Formula & Space group & Functional & Result \\
\hline
HfP2S6 & P42/m & r2SCAN meta-GGA & volume per atom 24.3 Å³ per atom \\
LuRh4B4 & I41/acd & r2SCAN meta-GGA & V_zz at the Lu nucleus -12.1 ×10²¹ V/m²; Lu quadrupolar asymmetry parameter η_Q 0.28; Lu quadrupolar coupling magnitude 1018 MHz; highest pure quadrupole resonance frequency of lutetium 216 MHz; V_zz at the Rh nucleus -1.34 ×10²¹ V/m²; Rh quadrupolar asymmetry parameter η_Q 0.73 \\
ordered Hf0.5Ti0.5GeO4 & I-4m2 & r2SCAN meta-GGA & formation energy per atom -2.59 eV per atom \\
HfMoN2 & Pnma & r2SCAN meta-GGA & N(E_F) 0.25 per eV per atom \\